Computed values

Q: What does DFT-r2SCAN give for monoclinic SrCa3Pd4Cu2Ge6 in Cm?
A: The average distance between Ca and its 14 nearest neighbours is 3.254 Å and the average distance between Sr and its 14 nearest neighbours is 3.295 Å.